Calculated properties

| Crystal | Case | Theory | Remark | Bond length d(O-O) [Å] | Maximum harmonic wavenumber ν̃_max of the defect atoms, host held fixed [1/cm] | Mean Bader atomic charge Q_B of the specified O atoms [e] |
|---|---|---|---|---|---|---|
| interstitial O₂ molecule in 1:4:1 amorphous In-Ga-Zn oxide (ratio In:Ga:Zn) | charge -1, as a superoxide ion, with O bonded to Ga at 2.17 Å, In at 2.56 Å, and O bonded to Ga at 2.05 Å | r²SCAN | a learned potential made the glass | 1.324 | 1186 | -0.41 |